Simulation summary

Co₅Pt₄Ni (Pmmm, No. 47) was studied in MACE-MPA-0 (machine-learned potential), where its bulk modulus equals 233 GPa.
MgVN2 (R-3m) (spins ferromagnetic) was studied in DFT (r2SCAN) (remark: doubtful), where its bulk modulus equals 221 GPa.
Within rVV10, WSTe (P2/m, No. 10) (cell parameters taken from TiSTe) is found to have a bulk modulus of 33 GPa.
Within DFT (PBEsol), Ir₇Sn (Fm3̄m, No. 225) is found to have a bulk modulus of 339 GPa.
Fe₂Co₂In (R3̄m, No. 166) was studied in DFT (LDA), where its bulk modulus equals 201 GPa.
TlAgCdS₂ (P2/c, No. 13) was studied in PET-OMAD-S (machine-learned potential), where its bulk modulus equals 27 GPa.
RbHg2ScTe4 (I222) was studied in DFT (r2SCAN), where its bulk modulus equals 12 GPa.
Hf₂Ni₄ZnAl (P3̄m1, No. 164) was studied in SevenNet-0 (machine-learned potential), where its bulk modulus equals 159 GPa.
PbMoF₆ (R3̄, No. 148) was studied in CHGNet 0.3.0 (machine-learned potential), where its bulk modulus equals 12 GPa.
Sc4PSeS2 (Imma) (Imma order with 62% unlike pairs) was studied in PET-OMat-S (machine-learned potential), where its bulk modulus equals 90 GPa.
Measurements on Fe3N (ε, P6322) find a bulk modulus of 172 GPa. triiron nitride (P6̄m2, No. 187) was studied in MACE-MPA-0 (machine-learned potential), where its bulk modulus equals 138 GPa.
YNiMn (Pmma, No. 51) was studied in MACE-MPA-0 (machine-learned potential) (remark: doubtful: it relaxed to a cell whose proportions differ from the given one's by over 8%), where its bulk modulus equals 84 GPa.